Calculated properties

## orthorhombic MnAu5 (Cmmm, No. 65)
PET-OMat-S (machine-learned potential) results
lowest zone-center optical phonon frequency (negative if imaginary): 56.36 1/cm

## hexagonal ScInSe2 (P6_3/mmc, No. 194), fixed ScInS2 cell
PBEsol results
lowest zone-center optical phonon frequency (negative if imaginary): 55.20 1/cm

## tetragonal KMg4SbBi2 (P4/mmm, No. 123)
WC results
lowest zone-center optical phonon frequency (negative if imaginary): 43.80 1/cm

## In4Sb3As (P3m1)
r²SCAN results
remark: metallic, and in good metals electrons carry most of the heat; the lattice part leaves out scattering by electrons, so may be too high
lowest zone-center optical phonon frequency (negative if imaginary): 29.41 1/cm
mean κ_lat (T = 300 K): 10.35 W/mK
lattice thermal conductivity κ⊥ (normal to c) at 300 K: 10.78 W/mK
c-axis lattice thermal conductivity at 300 K: 9.494 W/mK
isotopically pure lattice thermal conductivity κ_pure at 300 K, averaged over x, y and z: 10.38 W/mK

## hexagonal BaAgSi (P6_3/mmc, No. 194)
BLYP results
lowest zone-center optical phonon frequency (negative if imaginary): 55.11 1/cm

## tetragonal ZrSnO4 (I-4m2, No. 119)
r²SCAN results
lowest zone-center optical phonon frequency (negative if imaginary): 146.1 1/cm
mean κ_lat (T = 300 K): 19.57 W/mK
lattice thermal conductivity κ⊥ (normal to c) at 300 K: 23.37 W/mK
isotopically pure lattice thermal conductivity κ_pure at 300 K, averaged over x, y and z: 19.91 W/mK

## tetragonal MgSc2CAs (P4/mmm, No. 123)
HSE06 results
lowest zone-center optical phonon frequency (negative if imaginary): 108.1 1/cm

## orthorhombic ordered Rb0.5K0.5BrF (Cmcm, No. 63)
PBEsol results
lowest zone-center optical phonon frequency (negative if imaginary): 43.79 1/cm
mean electronic dielectric constant ε∞: 2.853
polarization-averaged long-wavelength refractive index: 1.689

## trigonal ordered Mg0.5Cd0.25Hg0.25Te (P3m1, No. 156), +1% isotropic strain within the (0001) plane
r²SCAN results
lowest zone-center optical phonon frequency (negative if imaginary): 21.50 1/cm

## tetragonal ordered Hg0.5Zn0.5Te (I-42d, No. 122), at 1.5 GPa
PBEsol results
lowest zone-center optical phonon frequency (negative if imaginary): 24.88 1/cm

## trigonal CaZn5O6 (P31m, No. 157)
PET-MAD-S 1.6+D3(BJ) (machine-learned potential) results
lowest zone-center optical phonon frequency (negative if imaginary): 96.38 1/cm
mean κ_lat (T = 300 K): 12.85 W/mK
lattice thermal conductivity κ⊥ (normal to c) at 300 K: 11.85 W/mK
c-axis lattice thermal conductivity at 300 K: 14.84 W/mK
isotopically pure lattice thermal conductivity κ_pure at 300 K, averaged over x, y and z: 13.44 W/mK

## tetragonal ordered In0.25Ga0.5Al0.25Sb (I-4, No. 82)
r²SCAN results
lowest zone-center optical phonon frequency (negative if imaginary): 55.16 1/cm

## trigonal cadmium(II) bromide (P3m1, No. 156)
LDA results
lowest zone-center optical phonon frequency (negative if imaginary): 23.00 1/cm

## SrCaSn2O6 (Pmc21)
r²SCAN results
lowest zone-center optical phonon frequency (negative if imaginary): 103.7 1/cm
mean electronic dielectric constant ε∞: 3.971
polarization-averaged long-wavelength refractive index: 1.993

## trigonal TiMn2S6 (P-3m1, No. 164)
r²SCAN+rVV10 results
remark: doubtful
lowest zone-center optical phonon frequency (negative if imaginary): 28.79 1/cm

## monoclinic Fe5Ir (C2/m, No. 12)
MACE-MPA-0 (machine-learned potential) results
lowest zone-center optical phonon frequency (negative if imaginary): 125.1 1/cm

## rhombohedral BaCuGa2 (R-3m, No. 166)
PBEsol results
lowest zone-center optical phonon frequency (negative if imaginary): 76.98 1/cm
phonon-limited basal-plane resistivity at 300 K: 27.34 uOhm cm
phonon-induced electrical resistivity in the c direction at 300 K: 66.26 uOhm cm
electron-phonon coupling parameter: 0.808
electron MFP at 300 K: 4.649 nm

## Ta4Cr (R-3m)
MACE-MPA-0 (machine-learned potential) results
lowest zone-center optical phonon frequency (negative if imaginary): 109.5 1/cm

## tetragonal V3Mo3N4 (P4mm, No. 99)
PET-OMat-S (machine-learned potential) results
lowest zone-center optical phonon frequency (negative if imaginary): 76.78 1/cm

## cubic CsNa2As (Fm-3m, No. 225)
PET-OMAD-S (machine-learned potential) results
lowest zone-center optical phonon frequency (negative if imaginary): 66.08 1/cm

## rhombohedral LaRuGe2 (R-3m, No. 166)
PBEsol results
lowest zone-center optical phonon frequency (negative if imaginary): 125.6 1/cm

## K2Mg3SiP4 (C222)
PBEsol results
lowest zone-center optical phonon frequency (negative if imaginary): 60.59 1/cm
mean electronic dielectric constant ε∞: 6.516
mean κ_lat (T = 300 K): 1.745 W/mK
isotopically pure lattice thermal conductivity κ_pure at 300 K, averaged over x, y and z: 1.768 W/mK
polarization-averaged long-wavelength refractive index: 2.553

## tetragonal SrPbP (P4/nmm, No. 129)
MACE-MPA-0 (machine-learned potential) results
lowest zone-center optical phonon frequency (negative if imaginary): 28.69 1/cm

## Cs2NaLuCl6 double perovskite (Fm-3m)
PBEsol results
lowest zone-center optical phonon frequency (negative if imaginary): 12.50 1/cm